{"compound": "trigonal LuMn2PbTe8", "space_group": "P3m1", "method": "r2SCAN+rVV10", "ratio of the second-largest to the largest principal plasma energy": 1, "flat-surface solar absorptance [%]": 53, "T_vis (daylight, 10 nm thick film) [%]": 21, "plasmonic quality factor −ε1/ε2 at 633 nm": 0.00, "R at 633 nm [%]": 49, "reflectance contrast between polarisations at 633 nm [points]": 2}